Simulation summary

compound  space group  functional  formation energy [eV atom⁻¹]
AgCuF<sub>4</sub>  C2/c, #15  r2SCAN+U  -1.5